Relaxed structures from a DFT study of Al substituting for Co at the coincidence interface of Si-terminated CoSi2(111) with Si-terminated 3C-SiC(111)

They can include metastable forms and reference structures, such as a clean host or a free molecule. Learned potentials proposed many of the starting structures, and made any amorphous part.

A periodic cell (AlC52Co35Si124), relaxed in r2SCAN with the first 53 atoms held:
212
Lattice="11.2757 0 0 -5.6379 9.765 0 0 0 22.6216" pbc="T T T"
Co 0.56 2.131 0.224
Co 3.724 2.077 0.18
Co 7.621 2.184 0.18
Co 5.58 5.506 0.18
Co -4.067 8.218 0.224
Co 3.518 9.182 0.224
Co -1.726 5.23 0.847
Co 1.977 5.653 0.847
Co -0.24 8.648 0.847
Si 2.005 0.775 1.145
Si 9.608 1.346 1.145
Si 5.312 7.645 1.145
Si 5.624 1.184 1.162
Si 0.259 4.25 1.183
Si 3.857 4.306 1.162
Si 7.444 4.276 1.162
Si -2.081 7.419 1.183
Si 1.834 7.861 1.183
Si 0.004 0 19.827
Si 6.062 1.487 19.945
Si 0.769 2.977 19.949
Si 3.901 3.776 19.945
Si 6.963 4.503 19.945
Si -3.438 7.615 19.949
Si 2.681 8.939 19.949
Si 2.999 0.852 20.002
Si 9.044 2.169 20.002
Si -1.332 5.279 19.962
Si 1.738 5.97 19.962
Si 4.882 6.745 20.002
Si -0.395 8.283 19.962
C -0.994 3.494 20.524
C 2.13 4.197 20.493
C -3.062 5.826 20.493
C 3.115 7.154 20.524
C -2.11 8.883 20.524
C 0.944 9.508 20.493
C 9.593 0.386 20.564
C 1.181 1.268 20.564
C 4.352 2.074 20.629
C 7.309 2.729 20.629
C 5.264 4.963 20.629
C 0.004 6.51 20.604
C 6.151 8.112 20.564
Si 5.642 3.255 22.177
Si 0.004 0 22.281
Si 2.08 3.745 22.298
Si -3.429 6.095 22.298
Si 1.361 9.69 22.298
Si -1.45 3.329 22.35
Si 3.486 6.842 22.35
Si -2.024 9.36 22.35
Si 0.004 6.51 22.529
Si 0.127 2.123 2.623
Si 3.724 2.124 2.596
Si 7.517 2.147 2.597
Si 5.594 5.425 2.599
Si -3.88 8.538 2.623
Si 3.684 8.796 2.626
Si 1.833 5.327 2.988
Si -1.995 5.389 2.988
Si 0 8.648 2.996
Co 1.902 0.954 3.398
Co 5.633 1.079 3.413
Co 9.432 1.158 3.395
Co 3.752 4.27 3.428
Co 1.891 7.542 3.439
Co 5.487 7.575 3.396
Co -0.075 4.268 3.463
Co 7.392 4.287 3.453
Co -1.937 7.581 3.463
Si 7.544 0.021 4.235
Si 7.385 6.488 4.237
Si 5.602 9.735 4.233
Si 1.867 3.138 4.252
Si 5.577 3.193 4.288
Si 9.306 3.232 4.301
Si 3.734 6.442 4.295
Si -0.045 6.463 4.313
Si -1.896 9.742 4.28
Si 1.811 1.012 5.735
Si 5.569 1.017 5.733
Si 9.36 1.053 5.732
Si 3.71 4.314 5.742
Si 5.561 7.555 5.73
Si -0.042 4.288 5.782
Si 7.44 4.254 5.765
Si -1.953 7.525 5.769
Si 1.822 7.564 5.756
Co 7.458 6.422 6.515
Co -1.951 9.682 6.546
Co 1.806 9.721 6.524
Co 5.565 9.712 6.546
Co 1.852 3.221 6.552
Co 5.531 3.161 6.588
Co 9.363 3.213 6.563
Co -0.057 6.47 6.573
Co 3.685 6.488 6.571
Si 3.669 2.06 7.249
Si 7.48 2.128 7.234
Si 5.565 5.371 7.219
Si -0.029 2.113 7.326
Si 1.816 5.426 7.34
Si -3.857 8.579 7.296
Si 3.668 8.659 7.344
Si -1.918 5.364 7.355
Si -0.073 8.626 7.352
Si 5.544 3.164 8.842
Si 9.425 3.201 8.825
Si 1.822 3.373 8.786
Si 7.479 6.322 8.794
Si -0.077 6.469 8.838
Si 3.641 6.568 8.829
Si -2.048 9.55 8.769
Si 1.75 9.729 8.793
Si 5.51 9.678 8.787
Co 5.515 5.333 9.435
Co 7.476 2.138 9.451
Co -3.891 8.418 9.607
Co 0.121 2.134 9.662
Co -1.83 5.294 9.792
Co 1.814 5.524 9.792
Co -0.194 8.617 9.795
Co 3.576 8.778 9.782
Al 3.336 1.868 10.063
Si 5.684 1.058 10.227
Si 9.37 1.223 10.235
Si 3.677 4.333 10.201
Si 7.424 4.297 10.167
Si -2.028 7.428 10.226
Si 5.402 7.455 10.214
Si 1.741 7.664 10.204
Si 0.053 4.265 10.262
Si 1.288 0.516 10.616
Si -1.349 5.282 12.28
Si 1.757 5.968 12.281
Si -0.362 8.313 12.256
Si 2.733 8.964 12.336
Si -3.412 7.585 12.408
Si 3.027 0.835 12.526
Si 6.094 1.501 12.489
Si 9.12 2.192 12.459
Si 0.809 3.036 12.46
Si 3.91 3.8 12.496
Si 6.976 4.503 12.466
Si 4.868 6.796 12.455
Si 0.094 0.037 12.578
C 0.01 6.521 12.922
C -0.919 3.521 13.039
C -3.03 5.801 13.032
C 3.092 7.219 13.004
C -2.109 8.834 13.016
C 0.957 9.506 13.001
C 9.602 0.468 13.097
C 4.363 2.052 13.101
C 7.398 2.74 13.073
C 2.159 4.259 13.055
C 5.25 5.027 13.068
C 6.156 8.044 13.114
C 1.319 1.351 13.192
Si 0.015 6.52 14.848
Si -0.878 3.523 14.931
Si -3.009 5.781 14.932
Si 3.064 7.248 14.905
Si -2.126 8.794 14.92
Si 0.91 9.503 14.909
Si 9.565 0.486 14.972
Si 1.32 1.308 15.031
Si 4.353 2.031 14.99
Si 7.397 2.749 14.965
Si 2.171 4.277 14.951
Si 5.239 5.026 14.965
Si 6.127 8.027 14.983
C 0.431 4.777 15.529
C -1.703 7.033 15.52
C 1.324 7.749 15.514
C 4.367 8.492 15.549
C 4.805 0.265 15.552
C 7.826 0.988 15.565
C -0.442 1.776 15.568
C 2.624 2.548 15.608
C 5.666 3.27 15.574
C 8.683 4.018 15.566
C 3.495 5.518 15.562
C 6.546 6.271 15.578
C -3.855 9.301 15.563
Si -0.452 1.766 17.442
Si 0.428 4.773 17.431
Si -1.706 7.029 17.426
Si 1.318 7.748 17.421
Si 4.361 8.49 17.43
Si -3.866 9.294 17.44
Si 4.776 0.26 17.456
Si 7.81 0.971 17.455
Si 2.6 2.546 17.48
Si 5.656 3.264 17.457
Si 8.688 3.999 17.463
Si 3.496 5.528 17.461
Si 6.554 6.272 17.463
C 0.013 0.005 17.978
C 2.631 8.975 18.047
C 3.036 0.804 18.089
C 6.07 1.504 18.062
C 9.086 2.221 18.088
C 0.834 3.02 18.055
C 3.927 3.784 18.072
C 6.964 4.501 18.068
C -1.296 5.275 18.062
C 1.741 6.005 18.061
C 4.832 6.759 18.087
C -3.426 7.552 18.051
C -0.408 8.267 18.059

A periodic cell (AlC52Co35Si124), relaxed in r2SCAN with the first 53 atoms held:
212
Lattice="11.2757 0 0 -5.6379 9.765 0 0 0 22.6216" pbc="T T T"
Co 0.56 2.131 0.224
Co 3.724 2.077 0.18
Co 7.621 2.184 0.18
Co 5.58 5.506 0.18
Co -4.067 8.218 0.224
Co 3.518 9.182 0.224
Co -1.726 5.23 0.847
Co 1.977 5.653 0.847
Co -0.24 8.648 0.847
Si 2.005 0.775 1.145
Si 9.608 1.346 1.145
Si 5.312 7.645 1.145
Si 5.624 1.184 1.162
Si 0.259 4.25 1.183
Si 3.857 4.306 1.162
Si 7.444 4.276 1.162
Si -2.081 7.419 1.183
Si 1.834 7.861 1.183
Si 0.004 0 19.827
Si 6.062 1.487 19.945
Si 0.769 2.977 19.949
Si 3.901 3.776 19.945
Si 6.963 4.503 19.945
Si -3.438 7.615 19.949
Si 2.681 8.939 19.949
Si 2.999 0.852 20.002
Si 9.044 2.169 20.002
Si -1.332 5.279 19.962
Si 1.738 5.97 19.962
Si 4.882 6.745 20.002
Si -0.395 8.283 19.962
C -0.994 3.494 20.524
C 2.13 4.197 20.493
C -3.062 5.826 20.493
C 3.115 7.154 20.524
C -2.11 8.883 20.524
C 0.944 9.508 20.493
C 9.593 0.386 20.564
C 1.181 1.268 20.564
C 4.352 2.074 20.629
C 7.309 2.729 20.629
C 5.264 4.963 20.629
C 0.004 6.51 20.604
C 6.151 8.112 20.564
Si 5.642 3.255 22.177
Si 0.004 0 22.281
Si 2.08 3.745 22.298
Si -3.429 6.095 22.298
Si 1.361 9.69 22.298
Si -1.45 3.329 22.35
Si 3.486 6.842 22.35
Si -2.024 9.36 22.35
Si 0.004 6.51 22.529
Si 0.117 2.172 2.626
Si 3.712 2.18 2.6
Si 7.514 2.211 2.61
Si 5.593 5.482 2.602
Si -3.892 8.587 2.614
Si 3.677 8.853 2.622
Si 1.806 5.436 2.994
Si -1.978 5.519 2.983
Si -0.004 8.777 2.992
Co 1.893 1.01 3.401
Co 5.622 1.196 3.443
Co 9.427 1.222 3.399
Co -0.094 4.35 3.433
Co 3.718 4.354 3.412
Co 7.43 4.39 3.439
Co 5.482 7.637 3.398
Co 1.868 7.645 3.458
Co -1.933 7.701 3.467
Si 11.231 0.04 4.246
Si 7.532 0.116 4.239
Si 1.847 3.221 4.232
Si 5.584 3.328 4.245
Si 3.746 0.089 4.314
Si 9.311 3.308 4.297
Si 3.714 6.537 4.293
Si -0.054 6.561 4.307
Si 7.39 6.588 4.253
Si 1.794 1.131 5.734
Si 9.337 1.157 5.733
Si 3.699 4.434 5.746
Si 5.537 7.67 5.729
Si 5.558 1.179 5.757
Si -0.049 4.394 5.754
Si 7.484 4.417 5.759
Si -1.934 7.666 5.771
Si 1.806 7.677 5.765
Co 7.408 0.075 6.522
Co 1.823 3.325 6.52
Co 5.589 3.371 6.515
Co 3.669 0.055 6.604
Co 11.178 0.064 6.574
Co -1.903 3.316 6.568
Co -3.807 6.605 6.556
Co -0.062 6.57 6.567
Co 3.666 6.609 6.573
Si 3.719 2.263 7.203
Si 7.462 2.257 7.22
Si -1.917 5.465 7.341
Si 1.812 5.5 7.345
Si 5.56 5.539 7.26
Si -3.856 8.766 7.253
Si 3.621 8.785 7.346
Si -0.017 2.239 7.36
Si -0.099 8.728 7.353
Si 3.683 0.128 8.848
Si 7.278 0.092 8.791
Si 11.015 0.117 8.811
Si -1.845 3.292 8.83
Si 1.884 3.403 8.801
Si 5.632 3.465 8.785
Si -3.697 6.511 8.805
Si -0.079 6.561 8.828
Si 3.612 6.677 8.82
Co 3.803 2.345 9.412
Co 7.468 2.27 9.434
Co 5.599 5.692 9.511
Co 0.131 2.199 9.789
Co -1.839 5.376 9.755
Co 1.821 5.582 9.791
Co -0.266 8.688 9.809
Co 3.433 8.928 9.766
Al -4.033 8.791 10.079
Si 5.611 1.213 10.165
Si 0.04 4.365 10.205
Si 7.407 4.423 10.18
Si 3.767 4.452 10.163
Si 1.673 7.733 10.202
Si 2.119 1.347 10.348
Si 9.332 1.354 10.27
Si -2.026 7.474 10.308
Si 5.141 7.708 10.355
Si -1.319 5.242 12.304
Si 1.755 5.928 12.26
Si -0.36 8.301 12.285
Si 2.711 8.941 12.335
Si 0.802 2.915 12.376
Si 3.919 3.754 12.449
Si 3.014 0.788 12.508
Si 6.084 1.473 12.465
Si 9.122 2.162 12.478
Si 6.99 4.472 12.486
Si 4.865 6.736 12.511
Si -3.352 7.513 12.501
Si -5.544 9.672 12.496
C 0.02 6.497 12.927
C -0.894 3.474 13.024
C 2.147 4.187 12.994
C 3.08 7.184 13.006
C 0.955 9.49 13.006
C 9.612 0.411 13.072
C 1.287 1.226 13.138
C 4.352 2.007 13.074
C 7.396 2.705 13.076
C 5.254 4.976 13.076
C -2.996 5.738 13.073
C -2.092 8.805 13.063
C 6.181 7.957 13.152
Si -0.865 3.488 14.921
Si 2.166 4.23 14.909
Si 0.021 6.495 14.853
Si 3.058 7.217 14.905
Si -2.116 8.77 14.946
Si 0.91 9.483 14.913
Si 9.575 0.445 14.956
Si 1.304 1.244 14.993
Si 4.351 1.998 14.966
Si 7.397 2.717 14.966
Si 5.24 4.987 14.971
Si -2.994 5.737 14.962
Si 6.136 7.981 15.008
C 0.438 4.748 15.517
C 3.487 5.479 15.546
C -1.695 7.004 15.535
C 1.324 7.728 15.517
C 4.37 8.456 15.55
C 4.811 0.245 15.563
C 7.834 0.96 15.561
C -0.44 1.739 15.558
C 2.611 2.502 15.572
C 5.663 3.235 15.573
C 8.694 3.977 15.573
C 6.553 6.227 15.595
C -3.853 9.263 15.574
Si -0.45 1.745 17.434
Si 0.432 4.754 17.424
Si -1.702 7.011 17.434
Si 1.318 7.733 17.423
Si 4.361 8.47 17.431
Si -3.866 9.276 17.445
Si 4.779 0.248 17.46
Si 7.815 0.954 17.453
Si 2.594 2.522 17.459
Si 5.654 3.243 17.455
Si 8.694 3.975 17.467
Si 3.492 5.505 17.452
Si 6.556 6.248 17.473
C 0.835 3.003 18.048
C 2.632 8.959 18.048
C -5.625 9.753 17.979
C 3.036 0.79 18.088
C 6.074 1.49 18.065
C 9.091 2.203 18.09
C 3.922 3.763 18.064
C 6.966 4.479 18.071
C -1.292 5.258 18.063
C 1.741 5.99 18.058
C 4.83 6.739 18.086
C -3.425 7.535 18.056
C -0.406 8.255 18.063

A periodic cell (AlC52Co35Si124), relaxed in r2SCAN with the first 53 atoms held:
212
Lattice="11.2757 0 0 -5.6379 9.765 0 0 0 22.6216" pbc="T T T"
Co 0.56 2.131 0.224
Co 3.724 2.077 0.18
Co 7.621 2.184 0.18
Co 5.58 5.506 0.18
Co -4.067 8.218 0.224
Co 3.518 9.182 0.224
Co -1.726 5.23 0.847
Co 1.977 5.653 0.847
Co -0.24 8.648 0.847
Si 2.005 0.775 1.145
Si 9.608 1.346 1.145
Si 5.312 7.645 1.145
Si 5.624 1.184 1.162
Si 0.259 4.25 1.183
Si 3.857 4.306 1.162
Si 7.444 4.276 1.162
Si -2.081 7.419 1.183
Si 1.834 7.861 1.183
Si 0.004 0 19.827
Si 6.062 1.487 19.945
Si 0.769 2.977 19.949
Si 3.901 3.776 19.945
Si 6.963 4.503 19.945
Si -3.438 7.615 19.949
Si 2.681 8.939 19.949
Si 2.999 0.852 20.002
Si 9.044 2.169 20.002
Si -1.332 5.279 19.962
Si 1.738 5.97 19.962
Si 4.882 6.745 20.002
Si -0.395 8.283 19.962
C -0.994 3.494 20.524
C 2.13 4.197 20.493
C -3.062 5.826 20.493
C 3.115 7.154 20.524
C -2.11 8.883 20.524
C 0.944 9.508 20.493
C 9.593 0.386 20.564
C 1.181 1.268 20.564
C 4.352 2.074 20.629
C 7.309 2.729 20.629
C 5.264 4.963 20.629
C 0.004 6.51 20.604
C 6.151 8.112 20.564
Si 5.642 3.255 22.177
Si 0.004 0 22.281
Si 2.08 3.745 22.298
Si -3.429 6.095 22.298
Si 1.361 9.69 22.298
Si -1.45 3.329 22.35
Si 3.486 6.842 22.35
Si -2.024 9.36 22.35
Si 0.004 6.51 22.529
Si 0.059 2.114 2.623
Si 3.651 2.121 2.596
Si 7.44 2.141 2.6
Si 5.512 5.427 2.598
Si -3.955 8.524 2.62
Si 3.613 8.784 2.636
Si 1.683 5.328 2.985
Si -2.144 5.37 2.972
Si -0.167 8.63 3.002
Co 1.818 0.944 3.392
Co 5.54 1.066 3.413
Co 9.346 1.151 3.398
Co -0.22 4.249 3.437
Co 3.618 4.288 3.402
Co 1.758 7.545 3.412
Co 5.398 7.564 3.399
Co 7.255 4.267 3.461
Co -2.073 7.542 3.501
Si 7.426 0 4.227
Si 1.745 3.127 4.242
Si 5.506 9.725 4.217
Si 5.423 3.178 4.283
Si 9.156 3.219 4.298
Si -0.176 6.437 4.293
Si 3.608 6.448 4.276
Si 7.259 6.461 4.258
Si -2.01 9.723 4.284
Si 1.663 0.984 5.734
Si 5.4 1.004 5.745
Si 9.171 1.039 5.731
Si 3.524 4.286 5.736
Si 1.667 7.537 5.737
Si 5.403 7.536 5.731
Si -0.218 4.239 5.76
Si 7.229 4.231 5.757
Si -2.102 7.51 5.78
Co 1.66 3.172 6.531
Co -0.197 6.419 6.546
Co 1.638 9.683 6.517
Co 5.374 9.7 6.515
Co 5.332 3.146 6.575
Co 9.128 3.202 6.566
Co 7.306 6.398 6.559
Co 3.519 6.468 6.552
Co -2.106 9.652 6.557
Si -2.074 5.346 7.243
Si 5.371 5.334 7.21
Si -4.033 8.601 7.23
Si -0.242 2.098 7.277
Si 7.226 2.07 7.264
Si 1.677 5.333 7.341
Si -0.248 8.584 7.343
Si 3.489 8.636 7.347
Si 3.469 2.019 7.364
Si 1.642 3.138 8.8
Si 5.184 3.064 8.847
Si 9.006 3.059 8.768
Si -0.17 6.414 8.771
Si 7.178 6.384 8.811
Si 3.448 6.519 8.816
Si -2.226 9.591 8.811
Si 1.507 9.665 8.802
Si 5.237 9.708 8.8
Co 5.287 5.313 9.419
Co 7.09 2.033 9.536
Co -4.19 8.53 9.461
Co -0.335 2.143 9.562
Co 1.681 5.422 9.741
Co 3.306 1.859 9.795
Co -0.373 8.479 9.812
Co 3.346 8.75 9.821
Al -1.978 5.208 10.013
Si 5.287 0.928 10.22
Si 3.505 4.141 10.238
Si 7.058 4.186 10.159
Si 5.198 7.462 10.171
Si 1.582 7.557 10.225
Si 1.361 0.822 10.26
Si 9.038 1.176 10.278
Si -2.378 7.585 10.264
Si 0.175 4.058 10.483
Si -0.313 8.337 12.244
Si 3.148 0.94 12.337
Si 1.819 6.006 12.334
Si 2.802 8.987 12.289
Si 6.181 1.526 12.431
Si 4.931 6.816 12.445
Si 0.212 0.081 12.453
Si 9.201 2.2 12.486
Si 3.985 3.843 12.501
Si 7.052 4.515 12.497
Si -1.222 5.254 12.488
Si -3.302 7.573 12.465
Si 0.909 3.094 12.56
C 0.079 6.548 12.975
C 3.158 7.248 13.004
C -2.038 8.896 12.98
C 1.028 9.527 12.97
C 9.71 0.471 13.063
C 1.425 1.367 13.109
C 4.457 2.096 13.076
C 7.477 2.757 13.079
C -0.843 3.504 13.137
C 2.242 4.313 13.114
C 5.325 5.063 13.078
C -2.945 5.79 13.087
C 6.239 8.073 13.055
Si 9.637 0.491 14.945
Si 0.069 6.545 14.892
Si 3.118 7.269 14.905
Si 6.181 8.052 14.95
Si -2.07 8.835 14.892
Si 0.966 9.524 14.885
Si 1.388 1.312 14.98
Si 4.416 2.051 14.961
Si 7.449 2.76 14.971
Si -0.825 3.52 14.998
Si 2.232 4.306 14.986
Si 5.293 5.048 14.972
Si -2.956 5.786 14.976
C 4.861 0.287 15.54
C 7.887 0.998 15.549
C -1.658 7.061 15.525
C 1.377 7.773 15.518
C 4.423 8.505 15.539
C -3.804 9.317 15.542
C -0.374 1.77 15.566
C 2.677 2.557 15.59
C 5.716 3.288 15.574
C 8.729 4.023 15.6
C 0.479 4.794 15.559
C 3.549 5.543 15.579
C 6.594 6.296 15.578
Si 4.809 0.272 17.446
Si 7.845 0.977 17.445
Si -0.414 1.763 17.441
Si 0.457 4.783 17.449
Si -1.679 7.046 17.431
Si 1.349 7.763 17.425
Si 4.395 8.498 17.424
Si -3.836 9.304 17.427
Si 2.629 2.548 17.469
Si 5.684 3.273 17.455
Si 8.713 4.003 17.482
Si 3.528 5.541 17.471
Si 6.582 6.287 17.465
C 0.043 0.007 17.978
C 2.66 8.983 18.045
C 3.062 0.81 18.083
C 6.099 1.512 18.058
C 9.117 2.223 18.087
C 0.861 3.024 18.054
C 3.95 3.789 18.07
C 6.985 4.511 18.072
C -1.274 5.286 18.068
C 1.766 6.016 18.066
C 4.858 6.769 18.091
C -3.402 7.564 18.051
C -0.382 8.279 18.059

A slab (AlC52Co35Si124), relaxed in r2SCAN with the first 53 atoms held:
212
Lattice="11.2757 0 0 -5.6379 9.765 0 0 0 33.52" pbc="T T F"
Si 0.004 0 13.895
Si 6.061 1.487 14.012
Si 0.769 2.977 14.017
Si 3.901 3.776 14.012
Si 6.963 4.503 14.012
Si -1.332 5.278 14.03
Si 1.738 5.97 14.03
Si -3.438 7.615 14.017
Si -0.395 8.283 14.03
Si 2.681 8.939 14.017
Si 2.999 0.852 14.07
Si 9.044 2.168 14.07
Si 4.882 6.745 14.07
C 9.593 0.386 14.632
C 1.181 1.268 14.632
C -0.994 3.494 14.591
C 2.13 4.197 14.561
C -3.062 5.826 14.561
C 3.115 7.154 14.591
C 6.151 8.112 14.632
C -2.11 8.883 14.591
C 0.944 9.508 14.561
C 4.352 2.074 14.696
C 7.309 2.729 14.696
C 5.264 4.963 14.696
C 0.004 6.51 14.671
Si 5.642 3.255 16.244
Si 0.004 0 16.348
Si -1.45 3.329 16.417
Si 2.08 3.745 16.365
Si -3.429 6.095 16.365
Si 3.485 6.842 16.417
Si -2.024 9.36 16.417
Si 1.361 9.69 16.365
Si 0.004 6.51 16.596
Co 0.56 2.131 16.913
Co 3.724 2.077 16.869
Co 7.621 2.183 16.869
Co 5.58 5.505 16.869
Co -4.067 8.218 16.913
Co 3.518 9.182 16.913
Co -1.726 5.23 17.536
Co 1.977 5.653 17.536
Co -0.24 8.648 17.536
Si 2.005 0.775 17.835
Si 9.608 1.346 17.835
Si 5.312 7.645 17.835
Si 5.624 1.184 17.851
Si 0.259 4.25 17.872
Si 3.857 4.306 17.851
Si 7.444 4.276 17.851
Si -2.081 7.419 17.872
Si 1.834 7.861 17.872
Al 4.344 2.009 4.829
Si 0.005 0 6.502
Si 3.053 0.764 6.49
Si 6.058 1.507 6.499
Si 9.108 2.253 6.501
Si 0.882 3.01 6.499
Si 3.914 3.741 6.501
Si 6.939 4.503 6.509
Si -1.298 5.259 6.498
Si 1.742 6.005 6.499
Si 4.777 6.758 6.504
Si -3.461 7.508 6.502
Si -0.431 8.267 6.495
Si 2.596 9.012 6.503
C 9.54 0.496 7.087
C 1.307 1.255 7.083
C 7.375 2.751 7.096
C -0.86 3.505 7.082
C 2.181 4.258 7.098
C 5.208 5.007 7.099
C -3.029 5.754 7.096
C 0.006 6.511 7.083
C 3.04 7.26 7.088
C 6.081 8.011 7.09
C -2.163 8.766 7.083
C 0.865 9.517 7.095
C 4.339 2.002 7.208
Si 9.539 0.494 8.992
Si 1.304 1.261 8.99
Si 4.335 2.005 9.046
Si 7.374 2.748 9.004
Si -0.864 3.506 8.988
Si 2.175 4.262 9.004
Si 5.212 5.009 9.006
Si -3.024 5.755 9.003
Si 0.005 6.511 8.99
Si 3.039 7.258 8.992
Si 6.085 8.012 8.993
Si -2.161 8.768 8.989
Si 0.861 9.512 9.002
C 4.766 0.246 9.637
C 7.803 0.991 9.614
C -0.441 1.754 9.591
C 2.594 2.516 9.631
C 5.646 3.259 9.629
C 8.682 3.997 9.617
C 0.434 4.761 9.605
C 3.478 5.516 9.622
C 6.522 6.26 9.614
C -1.726 7.014 9.605
C 1.304 7.758 9.606
C 4.345 8.502 9.594
C -3.891 9.275 9.594
Si 4.757 0.251 11.53
Si 7.801 0.972 11.513
Si -0.453 1.754 11.485
Si 2.58 2.528 11.521
Si 5.645 3.258 11.513
Si 8.683 3.988 11.522
Si 0.425 4.761 11.505
Si 3.487 5.522 11.524
Si 6.54 6.268 11.513
Si -1.722 7.02 11.505
Si 1.308 7.75 11.506
Si 4.352 8.493 11.486
Si -3.886 9.285 11.486
C 0.004 0.001 12.04
C 3.018 0.794 12.148
C 6.059 1.499 12.125
C 9.085 2.214 12.144
C 0.826 3.008 12.116
C 3.913 3.773 12.126
C 6.956 4.496 12.126
C -1.302 5.266 12.129
C 1.734 6.001 12.13
C 4.822 6.758 12.145
C -3.442 7.547 12.112
C -0.42 8.26 12.134
C 2.625 8.976 12.113
Si 0.163 2.136 19.315
Si 3.754 2.136 19.293
Si 7.547 2.179 19.301
Si 5.612 5.444 19.302
Si -3.861 8.555 19.315
Si 3.704 8.829 19.314
Si 1.87 5.359 19.683
Si -1.933 5.458 19.687
Si 0.049 8.701 19.686
Co 1.945 0.959 20.086
Co 5.677 1.134 20.126
Co 9.474 1.197 20.081
Co 3.781 4.276 20.124
Co 7.442 4.341 20.138
Co 1.932 7.578 20.145
Co 5.501 7.604 20.08
Co -0.036 4.289 20.16
Co -1.901 7.654 20.168
Si 7.589 0.06 20.934
Si 7.423 6.537 20.938
Si -5.636 9.763 20.915
Si 3.808 0.041 21.017
Si 1.901 3.156 20.95
Si 5.632 3.249 20.996
Si 9.331 3.276 20.996
Si 3.769 6.445 20.989
Si -0.005 6.505 21.005
Si 1.887 1.051 22.43
Si 9.42 1.098 22.436
Si 5.611 7.6 22.436
Si 5.659 1.094 22.463
Si 0.004 4.319 22.496
Si 3.764 4.324 22.459
Si 7.489 4.332 22.49
Si -1.883 7.618 22.504
Si 1.893 7.591 22.476
Co 7.538 0.002 23.212
Co 1.894 3.22 23.242
Co 0.005 6.507 23.247
Co 3.757 6.486 23.249
Co 7.5 6.523 23.211
Co -5.633 9.763 23.215
Co 3.78 0.033 23.297
Co 5.617 3.24 23.295
Co 9.385 3.256 23.25
Si -0.016 2.165 24.026
Si 7.531 2.164 24.039
Si -1.885 5.434 24.034
Si 1.869 5.415 24.041
Si 5.645 5.435 24.038
Si -3.756 8.675 24.028
Si 0.023 8.666 24.046
Si 3.767 8.668 24.007
Si 3.756 2.171 24.056
Si 1.9 3.235 25.539
Si 9.398 3.237 25.545
Si 0.018 6.508 25.541
Si 3.758 6.523 25.535
Si 7.505 6.514 25.528
Si 1.904 9.748 25.52
Si 5.622 9.749 25.518
Si 3.768 0.014 25.572
Si 5.614 3.236 25.579
Co 0.034 2.187 26.323
Co 7.489 2.184 26.333
Co -1.884 5.423 26.316
Co 1.877 5.368 26.342
Co 5.65 5.383 26.334
Co -3.723 8.686 26.325
Co -0.022 8.685 26.346
Co 3.764 8.675 26.285
Si 1.748 0.999 26.98
Si 5.787 0.992 27.006
Si 9.403 1.089 26.964
Si -0.051 4.361 26.977
Si 7.566 4.36 26.975
Si 3.764 4.495 27.001
Si -1.874 7.538 26.98
Si 1.88 7.576 26.978
Si 5.65 7.585 26.966
